First-principles data

Within DFT (r2SCAN), interstitial N paired with Ti substituting for Al in aluminum (#225) (108-site supercell, pair separation 4.34 Å, 1 common host neighbor, N coordinated by 4 Al) (remark: not checked against measurements; the interaction reaches far, so further shells and periodic images may matter) is found to have a pair binding energy (positive when binding is favorable) of 0.133 eV.
Within rev-vdW-DF2, the reaction COH* → OH* + C* on Si/Ti-terminated Ti5Si3(0001) (remark: this method missed its lab check; the program warned about an electronic state) is found to have an energy barrier for the surface reaction from the adsorbed initial state of 0.47 eV.
Within r²SCAN-D4/SMD//B3LYP-D4, oxidation by aqueous H2O2 of the Ge–H bond in SiGe modeled as a Ge(SiH3)(OH)2–H cluster (oxidation in a single elementary step, 1 molar etchant, 3 more waters included explicitly) (remark: this method missed its lab check; the change with temperature is unreliable; B3LYP-D4 and ωB97M-V disagree, so the saddle may be misplaced; ωB97M-V's barriers for Ge and SiGe are far above those from measured etch rates) is found to have a decadic logarithm of the Eyring–Polanyi rate per bond in s⁻¹ at 80 °C with etchant at 1 mol dm⁻³ of -0.4.
tetragonal (P42/nmc) Hf0.5Zr0.5O2 with Gd on 6.25% of the cation sites and compensating vacancies on 1.56% of the O sites (clamped to the polar phase's (111) plane at +3% biaxial strain, in its own lowest orientation, one quasi-random Hf15Zr15Gd2O63 cell) was studied in r²SCAN+rVV10 (remark: the tetragonal cell is distorted, and is tetragonal only on average), where its average dynamical charge of Gd, Born (transverse) equals 4.02 e, its average dynamical charge of Hf, Born (transverse) equals 5.20 e, its average dynamical charge of Zr, Born (transverse) equals 5.30 e and its average dynamical charge of O, Born (transverse) equals -2.63 e.
CHCHCCHCHC adsorbed on the Ni (111) facet was studied in rev-vdW-DF2 (remark: this method missed its lab check), where its ΔEf [CH4(g)/H2(g) reference] equals 6.58 eV.
CH3NC(CH3)O* dissociation to CH3NC(CH2)O* + H* at the (10-11) surface of ruthenium was studied in harmonic transition-state theory on RPBE//rev-vdW-DF2, where its log10(kf/s⁻¹) at 200 °C equals 7.6, its log10(kf/s⁻¹) at 300 °C equals 8.5, its log10(kf/s⁻¹) at 400 °C equals 9.1 and its log10(k_rev/s⁻¹) at 300 °C, per site at unit coverages equals 6.3.
TiBr4 adsorbed on the α-cristobalite SiO2 (101) surface with 2.4 OSiMe3 nm⁻² and 2.4 OH nm⁻² (0.61 intact molecules per nm²) was studied in r²SCAN+rVV10 (remark: distant slab atoms move, so it may depend on the cell's size; one of several forms of this termination), where its deformation energy of the substrate equals 0.42 eV, its ΔE_def of the adsorbate equals 0.56 eV, its interaction energy of the deformed adsorbate and surface equals -1.54 eV, its nonlocal correlation contribution to the adsorption energy (dispersion) equals -0.75 eV, its ΔZPE_ads equals 0.02 eV and its highest harmonic wavenumber of the adsorbate equals 377 cm^-1.
Within DFT (r2SCAN), Cl segregated to the coincidence interface between Rh(111) and TiN(001) (most favorable segregation site, 1 solute per 1.00 nm², supercell with 16:11 surface cells, rotation angle 4.3°, in-plane strains in TiN of 2.4% and -0.8%) (remark: an idealized interface, with no sites tried inside the TiN) is found to have a smallest Cl-Rh spacing around the Cl solute of 2.45 angstrom, a smallest Cl-Ti spacing around the Cl solute of 2.48 angstrom, a smallest Cl-N spacing around the Cl solute of 2.85 angstrom, a Q_Bader(Cl solute) of -0.56 e and a V_Voronoi of the Cl solute of 15.0 Å3.
The recoil ejection of Br from the surface of initially bare monoclinic HfO2(-111), then modified (O replaced by 2 Br: 0.8 per nm²) (5.881 eV primary knock-on atom Br, 0.20 Å deeper than the outermost atom, 2 Br–Hf bonds to the slab, directed along the normal toward vacuum, 1.31 nm² cell, 0 K, one simulation) was studied in r²SCAN molecular dynamics (remark: the fragment may still share charge with the slab where its flight was stopped), where its magnetisation integrated within the Br's atomic spheres at t = 129.37 fs equals 0.00 μB.
An O atom (bonded to 3 In; 3.47 Å from the defect) at an O vacancy (charge +2; the missing O was bonded to 3 In; nearest metals In at 1.9 Å, In at 2.2 Å, In at 2.6 Å, In at 3.5 Å and In at 3.7 Å) in amorphous In-Ga-Zn oxide (In:Ga:Zn = 10:1:1) was studied in DFT (r2SCAN) (remark: such values missed their lab check; a learned potential made the glass; the structure isn't a minimum in HSE06; includes a lasting rearrangement of the glass), where its NQCC C_Q for ¹⁷O equals 4.40 MHz and its electric field gradient asymmetry parameter equals 0.72.
Within G0W0@r²SCAN + r²SCAN relaxation energies, N on O's site in alpha-Al2O3 (R-3c) (remark: the host's gap may be too narrow; not converged with the cell's size; not checked against measurements) is found to have an E(0/-) - E_VBM of 3.71 eV.
Within DFT (PBEsol), polar orthorhombic (Pca21) Hf0.75Zr0.25O2 with La on 12.5% of the cation sites and compensating vacancies on 3.12% of the O sites (no applied stress, one SQS realization with cell contents Hf21Zr7La4O62) (remark: not checked against measurements; uncertain, as one strain is very soft) is found to have an isotropic aggregate bulk modulus, (KV + KR)/2 of 193 GPa and a shear modulus (Voigt–Reuss–Hill average) of 81 GPa.